MACE-MPA-0+D3(BJ) (machine-learned potential) gives Zn3InScO6 (space group R3m) a formation energy per atom of -2.0 eV per atom.

DFT-PBE predicts that Nb4TiC2N3 (space group R-3m) has a length of lattice vector a of 3.119 Å, a unit-cell parameter c of 38.39 Å, a volumetric mass density of 7.480 g/cm^3, a mean nearest-neighbour (NN) spacing of 2.199 Å, a shortest bond length from N to its first coordination sphere of 2.205 Å and a distance from N to its farthest first-shell neighbor of 2.246 Å.

SevenNet-l3i5 (machine-learned potential) predicts that SnTiPbBaO6 (space group Aem2) has a formation energy per atom of -2.2 eV per atom.

MACE-MPA-0 (machine-learned potential) gives AgMo (space group Cmmm) (+2% biaxial strain in the (100) plane) an E_strain of 1.882 meV per atom and a direction-averaged in-plane stress σip (positive for tension) of 0.848 GPa.

DFT-PBEsol gives Cu5Ni4Co (space group P-6m2) (+3% biaxial strain in the (0001) plane, other dimensions held) a DOS within ~0.2 eV of EF of 0.971 states/eV per atom, a degree of spin polarisation around EF of -26.42 %, a largest local spin magnetic moment μ_spin of 1.692 Bohr magnetons, an E_strain of 25.91 meV per atom and a direction-averaged in-plane stress σip (positive for tension) of 12.02 GPa.

DFT-PBEsol gives ordered GaP0.5As0.5 (space group Cm) (-1.6% uniaxial strain along [001]) a distance from Ga to its farthest first-shell neighbor of 2.444 Å and a mean ε_trans of 0.448 %.

optB88-vdW gives Sn2NF (space group Pmn2_1) (remark: doubtful) a lowest optical-branch frequency at the BZ center (negative for an imaginary mode) of 51.84 cm^-1.

HSE06+D3(BJ) gives Cs2SnI6 (space group Fm-3m) (-3% biaxial strain in the (001) plane) a theoretical minimum direct energy gap of 0.437 eV.

DFT (LDA) gives cadmium stannate (Cd2SnO4) (space group Fd-3m) (remark: doubtful: it includes the strain energy of another functional's geometry) a formation energy per atom of -1.4 eV per atom.

PBE+D3(BJ) gives Cd3S2Se (space group I-4m2) a volume per atom of 26 A^3/atom.

When InN (P63mc) is measured, the bulk modulus is 139 GPa (wurtzite, X-ray). DFT-PBE predicts that wurtzite InN (space group P63mc) has a bulk modulus of 120 GPa.

DFT-PBE gives Ni3Fe3CoMn (space group P-4m2) (on the lattice of MnCoPt3Ni3) a magnetization M of 1.9 μB/atom.

PBEsol+D3(BJ) predicts that tetragonal lithium indium oxide has a volume per atom of 11 A^3/atom.

optB88-vdW predicts that a sheet of ZrSnS4 has a theoretical band gap of 0.2 eV.

hybrid DFT (HSE06) predicts that TiMoN2 (space group P-6m2) (at 4 GPa) has a theoretical band gap of 0.0 eV.

PET-OMat-S (machine-learned potential) gives Pt3Zn2La (space group Cmmm) (+1.6% uniaxial strain along [010]) a volume per atom of 19 A^3/atom.